Simulation summary

Ru (space group P63/mmc), pair of substitutional silicon atoms on the Ru sublattice, 96-site supercell, 2.92 Å apart, on lattice sites 2.71 Å apart, sharing 4 host neighbours by RPBE on rescaled r²SCAN geometries (remark: the same calculation in r2SCAN missed its lab check on indium's pairs in Cu and Ag; the interaction reaches far, so further shells and periodic images may matter) -> binding energy E_b (positive values indicate an attractive interaction) -0.123 eV
Mo (space group Im-3m), substitutional-interstitial Mg-C pair (Mg on the Mo site), 108-site supercell, 2.24 Å apart, sharing 4 host neighbours, C beside 5 Mo by PBEsol on rescaled r²SCAN geometries (remark: not checked against measurements; the interaction reaches far, so further shells and periodic images may matter) -> binding energy E_b (positive values indicate an attractive interaction) 0.094 eV